Calculated properties

Task: estimate the BEEF-vdW on rev-vdW-DF2 geometries result for an ordered monolayer of the alcohol C4H10O (R-OH → RO* + ½ H2, R = butyl) on bare TiN(100) surface (3.74 × 10¹⁴ molecules/cm², 1 per cell) (remark: this kind of calculation missed its lab check; such changes were mostly too negative).
Answer: Φ_coated − Φ_uncoated 0.14 eV